gas-phase reaction ScCp2Cl → ScCp2 + Cl
functional: RPBE//PBE0-D3(BJ)
remark: not checked against measurements
Δ_rH(298 K): 444.3 kJ/mol

gas-phase reaction Mg(EtCp)2 + H2O → Mg(EtCp)(OH) + EtCpH
functional: r2SCAN-D4//PBE0-D3(BJ)
remark: not checked against measurements
ΔH_rxn at 298 K: 38.6 kJ/mol

gas-phase reaction HN(CH3)2 → CH3NCH2 + H2
functional: optB88-vdW//PBE0-D3(BJ)
remark: not checked against measurements
Δ_rH(298 K): 82.4 kJ/mol

gas-phase reaction HfMe4 + NH3 → HfMe3(NH2) + CH4
functional: ωB97M(2)//PBE0-D3(BJ)
remark: not checked against measurements
ΔH_rxn at 298 K: -119.5 kJ/mol

the gas-phase reaction ZnH2 → Zn + H2
functional: CCSD(T)//PBE0-D3(BJ)
remark: not checked against measurements
ΔH_rxn at 298 K: -8.4 kJ/mol

gas-phase reaction SiCl(CH3)3 + SiF(OSiH3)3 → SiF(CH3)3 + SiCl(OSiH3)3, second reactant: a molecular model of a fluoride; surface modeled: silica
functional: CCSD(T)//ωB97X-D3(BJ)
remark: not checked against measurements
Δ_rH(298 K): 12.8 kJ/mol

gas-phase reaction SiH3(SH) → SiH2 + H2S
functional: ωB97M-V//PBE0-D3(BJ)
remark: not checked against measurements
ΔH_rxn at 298 K: 270.7 kJ/mol
Δ_rG (298 K, 1 bar): 229 kJ/mol
Δ_rG (500 K, 1 bar): 200 kJ/mol
Δ_rG (700 K, 1 bar): 173 kJ/mol

SiHCl3 + TiCl4 → SiCl4 + TiHCl3 (gas-phase ligand exchange)
functional: PW6B95-D3(BJ)//ωB97X-D3(BJ)
remark: not checked against measurements
Δ_rH(298 K): 86.9 kJ/mol

gas-phase reaction NbO(NMe2)3 → Nb(O)H(NMe2)2 + MeN=CH2
functional: PBE0-D3(BJ)
remark: not checked against measurements
ΔH_rxn at 298 K: 194.9 kJ/mol
entropy of reaction at 298 K and 1 bar: 176 J/(mol K)

gas-phase reaction LaEt3 + H2O → LaEt2(OH) + C2H6
functional: CCSD(T)//PBE0-D3(BJ)
remark: not checked against measurements
ΔH_rxn at 298 K: -188.8 kJ/mol

gas-phase reaction Se(OMe)2 → SeH(OMe) + HCHO
functional: PBE0-D3(BJ)
remark: not checked against measurements
ΔH_rxn at 298 K: 48.8 kJ/mol
entropy of reaction at 298 K and 1 bar: 163 J/(mol K)

the gas-phase protolysis Nb((CH3)3CN)(N(CH3)2)3 + HCl → Nb((CH3)3CN)(N(CH3)2)2Cl + HN(CH3)2
functional: r2SCAN-D4//ωB97X-D3(BJ)
remark: the same calculation in ωB97M-V missed its lab check on transition metals' reaction enthalpies
Δ_rH(298 K): -101.6 kJ/mol